Q: What does PBEsol give for MnCo2Fe3 [P-3m1, no. 164]?
A: The a-axis length is 3.954 Å, the lattice constant c is 4.842 Å, the crystallographic density Dx is 8.622 g/cm^3, the mean nearest-neighbour distance is 2.418 Å, the shortest center-to-vertex distance in the Co coordination polyhedron is 2.416 Å and the largest Co–ligand distance in the first coordination shell is 2.425 Å.

Q: What does PBEsol give for NbTa3O10 [Amm2, no. 38]?
A: The a-axis length is 7.143 Å, the b lattice parameter is 7.135 Å, the lattice constant c is 9.468 Å, the crystallographic density Dx is 5.477 g/cm^3, the mean nearest-neighbour distance is 1.866 Å and the shortest center-to-vertex distance in the Nb coordination polyhedron is 1.855 Å.

Q: What does PBEsol give for L10 PdPt (biaxial ε∥ = -1%, (001) plane)?
A: The a-axis length is 2.724 Å, the lattice constant c is 3.955 Å, the crystallographic density Dx is 17.06 g/cm^3, the mean nearest-neighbour distance is 2.724 Å, the shortest center-to-vertex distance in the Pt coordination polyhedron is 2.724 Å and the largest Pt–ligand distance in the first coordination shell is 2.761 Å.

Task: estimate the PBEsol result for MoHfN2 [P-6m2, no. 187] (biaxial ε∥ = +1%, (0001) plane).
Answer: a-axis length 3.005 Å, lattice constant c 5.468 Å, crystallographic density Dx 11.74 g/cm^3, mean nearest-neighbour distance 2.188 Å, shortest center-to-vertex distance in the Mo coordination polyhedron 2.168 Å and largest Mo–ligand distance in the first coordination shell 2.168 Å